Calculated properties

PET-OMat-S (machine-learned potential) run on Na3AuS2 in R-3c finished: ΔH_f = -0.93 eV per atom
HSE06 hybrid DFT run on Rb2SF4Cl2 in I4/m finished: ΔH_f = -1.73 eV per atom